crystal; symmetry; functional; result
TaLi3O4; P2/c; DFT-r2SCAN; "shear modulus 62 GPa; Young's modulus 154 GPa"
Bi2Se2S; Pnma; r²SCAN+rVV10; volume 27.6 Å³ per atom
TlC3F; P-3m1; DFT-HSE06; computed band gap 0.00 eV
NiFeIO6; P42nm; r²SCAN+U; volume 10.7 Å³ per atom